Task: estimate the PBEsol+DMFT at 600 K with a fixed double counting result for tetragonal In2NiPt5 (space group I4/mmm) (double counting: fixed, kelvin: 600).
Answer: magnetic-ion contribution to the states at the poorer edge of the DMFT gap (0 if there is no gap or a wide band sets it) 0.00 %

Q: What does HSE06 fit to orders give for V5Tc5O24 (space group C2) (transition: Curie)?
A: The mean-field TC from exchange constants fitted to HSE06 energies of magnetic configurations is 220 K, the θCW (HSE06, fit to magnetic configurations) is -338 K and the spin-wave bandwidth (HSE06, total-energy mapping) is 48 meV.

Q: What does r2SCAN meta-GGA give for tetragonal Co8KS8Tl3 (space group P4/mmm)?
A: The crystallographic density Dx is 6.12 g/cm3, the energy above the convex hull of competing phases is 45 meV atom⁻¹, the atomisation energy per atom is 3.90 eV/atom and the total DOS at the Fermi energy is 0.40 per eV per atom.

Task: estimate the r2SCAN meta-GGA result for orthorhombic CaIn2O6Ti (space group Pca21).
Answer: crystallographic density Dx 5.64 g/cm3, energy above the convex hull of competing phases 62 meV atom⁻¹ and atomisation energy per atom 5.45 eV/atom

Q: What does r2SCAN meta-GGA give for rhombohedral Bi2O3 (bismuth(III) oxide) (space group R-3)?
A: The ΔEf is -1.11 eV/atom.
Experiment gives Bi2O3 (α, P21/c) a formation enthalpy of -571 kJ/mol (298 K).

Q: What does r2SCAN meta-GGA give for monoclinic Gd5O12Ru2 (space group C2/m)?
A: The modulus of rigidity (G) is 69 GPa and the elastic modulus is 182 GPa.

Task: estimate the r2SCAN+U result for pyrochroite Mn(OH)2 (space group P-3m1).
Answer: ΔEf -1.47 eV/atom
Measurements on it find a formation enthalpy of -695.4 kJ/mol, or -1.441 eV/atom (298 K, precipitated).

Q: What does r2SCAN+rVV10 give for Cu2TiO3(SeO3) (space group P-1)?
A: The volume per atom is 12.1 Å³ per atom.